| Crystal | Space group | Method | Highest plasma frequency of any direction [eV] | Difference between the highest and the lowest plasma frequency [eV] |
|---|---|---|---|---|
| LuIrIn | P-62m, No. 189 | r2SCAN+rVV10 | 4.25 | 1.56 |